DFT results

* CuI (copper(I) iodide) in R3m, no. 160, Zn_{Cu} defect (site 4 of 4), 25% Zn doping: PBEsol unit-cell parameter a 4.205 angstrom, unit-cell parameter c 44.74 angstrom, ⟨d⟩ from the doped site to its 4 NNs 2.922 angstrom, volumetric strain based on volume per atom 8.820 %